Calculated properties

We ran PBEsol on ordered In0.8Al0.2P0.6Sb0.4 (No. 44) (using the Ga4AlP3Sb2 cell parameters) and found that its average electron effective mass is 0.34 m₀. We ran MACE-MPA-0 (machine-learned potential) on Al3AsS3 (No. 8) and found that its average volume per atom is 22.7 Å³ per atom. We ran r2SCAN on Au3Ag4 (No. 71) (+0.75% uniaxial strain parallel to [100]) and found that its maximum first-shell Ag–neighbour separation r_max is 2.926 angstrom and its average lateral strain is -0.291 %. We ran LAK on SeO2Br2 (No. 123) (using the TeO2Br2 cell parameters) and found that its density of states within about 0.2 eV of the Fermi energy is 0.622 states/eV per atom. When Co4PtRh3 (No. 160) is calculated with r2SCAN, the calculated band gap is 0.00 eV. When TaMoS2Se2 (R3m) is calculated with optB88-vdW, the calculated band gap is 0.00 eV. When ScAg2BiS4 (No. 10) is calculated with PET-MAD-S 1.6+D3(BJ) (machine-learned potential), the lowest Γ-point phonon frequency excluding acoustic modes (imaginary reported as negative) is 35.40 1/cm. When LuNiGa5 (No. 123) is calculated with PBEsol, the lowest Γ-point phonon frequency excluding acoustic modes (imaginary reported as negative) is 88.40 1/cm. When Ti3IrN (Pm-3m) is calculated with RPA@r2SCAN (remark: doubtful: it includes the strain energy of another functional's geometry), the E_form is -1.09 eV atom⁻¹. When MnPt2Al (No. 65) (biaxially strained by +3% in the (010) plane) is calculated with PBEsol+SOC (remark: not the ground state), the total magnetic moment per atom is 1.05 Bohr magnetons per atom. When Sc3O (No. 193) is calculated with r2SCAN, the E_form is -1.60 eV atom⁻¹. When LaY3Ag4O4 (No. 107) (+2% (100) biaxial strain, out-of-plane dimension fixed) is calculated with PBEsol, the density of states within about 0.4 eV of the Fermi energy is 0.245 states/eV per atom, the strain-induced change in total energy is 7.523 meV/atom and the half-trace of the in-plane stress tensor (compression negative) is 3.269 GPa. We ran r2SCAN+rVV10 on PdCu (No. 59) (using the PdAg cell parameters) (remark: doubtful: the average over energy may be far from the value at the Fermi level itself, and can even change the other way) and found that its density of states within about 0.2 eV of the Fermi energy is 0.589 states/eV per atom. We ran PET-OMAD-S (machine-learned potential) on AuAl (P21/m) (+1.5% uniaxial strain along [001]) (remark: doubtful: it relaxed to a cell whose proportions differ from the given one's by over 8%) and found that its strain-induced change in total energy is 0.468 meV/atom and its uniaxial stress (+ tensile, − compressive) is 0.599 GPa. We ran r2SCAN on CaPb2S3 (No. 164) (using the CaSn2S3 cell parameters) and found that its elastic tensor component C33 is 106.0 GPa, its elastic tensor component C44 is 56.46 GPa, its Poisson's ratio (Hill) is 0.280, its aggregate compressional wave velocity VP is 4.403 km s⁻¹, its transverse sound velocity vt of the polycrystalline aggregate is 2.433 km s⁻¹ and its Debye temperature ΘD from the average sound velocity is 278.2 K. We ran HSE06 on cubic double perovskite Pb2InNbO6 and found that its E_form is -1.81 eV atom⁻¹. When Cs2MgMnAg2S4 (No. 21) is calculated with SevenNet-0+D3(BJ) (machine-learned potential), the lowest Γ-point phonon frequency excluding acoustic modes (imaginary reported as negative) is 25.92 1/cm. We ran vdW-DF-cx on CrFePt6 (No. 123) and found that its total magnetic moment per atom is 0.91 Bohr magnetons per atom. When W2CoAg4Cu (No. 123) is calculated with r2SCAN, the D_calc is 12.43 g/cm3, the nearest-neighbor distance averaged over all atoms is 2.590 angstrom, the a-axis length is 3.662 angstrom, the length of lattice vector c is 9.183 angstrom and the mean distance between the silver site and the 12 closest atoms is 2.821 angstrom. We ran CAM-B3LYP on LiTaS3 (Pnma) (+2% biaxial strain in the (010) plane) and found that its calculated band gap is 4.32 eV. When MoPdSe4 (No. 14) is calculated with r2SCAN, the a-axis length is 6.115 angstrom, the length of lattice vector b is 6.197 angstrom, the length of lattice vector c is 6.219 angstrom, the D_calc is 7.304 g/cm3, the nearest-neighbor distance averaged over all atoms is 2.513 angstrom and the β (conventional cell) is 90.01 degrees. We ran WC on Fe3Pt (No. 123) (remark: doubtful) and found that its mean Fermi velocity ⟨vF⟩ is 2.472 10⁵ m/s. When Ag4Sb (No. 12) is calculated with PET-MAD-S 1.6 (machine-learned potential), the GH is 18.23 GPa, the VRH-averaged elastic modulus E is 51.05 GPa, the Poisson's ratio (Hill) is 0.400, the aggregate compressional wave velocity VP is 3.375 km s⁻¹, the transverse sound velocity vt of the polycrystalline aggregate is 1.376 km s⁻¹ and the Debye temperature ΘD from the average sound velocity is 173.5 K. When RhNi7 (No. 225) is calculated with r2SCAN, the total magnetic moment per atom is 0.76 Bohr magnetons per atom.